Simulation summary

V_{Cs}× in Cl3CsNi in #194 (30-atom cell) was studied in DFT-PBEsol, where its average outward displacement of the defect's nearest neighbors equals 0.030 Å and its largest displacement of a host atom equals 0.053 Å.

As_{P}× in CuPt-ordered AsGa2P (28-atom cell, from the pure elements) was studied in DFT-PBEsol, where its formation enthalpy equals 0.15 eV.

Within DFT-r2SCAN, the (001) face of GaPt in #198 (9.9 Å film) is found to have an average DOS within approximately ±0.2 eV of the Fermi level of 0.295 states/eV per atom.

Within DFT-PBEsol, L12 Co3Ta is found to have a mean magnitude of the group velocity on the Fermi surface of 2.639 10⁵ m/s.

L12 Pd3Pt in #221 was studied in DFT-PBE, where its mean atomic volume equals 15.3 Å³ per atom.

GeSnSiN4 in I212121 was studied in DFT-PBEsol, where its electron effective mass m* equals 0.24 m0.

Within PET-OMAD-S (machine-learned potential), the (001) face of Cu2Ti in #63 (8.7 Å film) is found to have a surface formation energy of 1.70 J m⁻².

Within DFT-PBEsol, the (010) face of MoTa in #65 (9.3 Å film) is found to have an average DOS within approximately ±0.2 eV of the Fermi level of 0.812 states/eV per atom.

The (0001) face of lonsdaleite-type Sn (7.6 Å film, hydrogen-capped) was studied in DFT-r2SCAN, where its electron affinity (EA) equals 4.35 eV.

Within DFT (LDA), GaAl2P3 in P3m1 is found to have a calculated widest band gap in the vicinity of the Fermi level of 1.412 eV and a calculated energy of the lowest unoccupied state relative to the highest occupied state of 1.412 eV.

The (11-20) face of AgAl3Cu in #156 (8.4 Å film) was studied in MACE-MPA-0 (machine-learned potential), where its surface formation energy equals 0.82 J m⁻².

CoNiAl2 in P4/mmm was studied in DFT-r2SCAN, where its average DOS within approximately ±0.4 eV of the Fermi level equals 0.281 states/eV per atom, its spin polarization near the Fermi level equals 23.67 % and its maximum local spin moment equals 0.998 Bohr magnetons.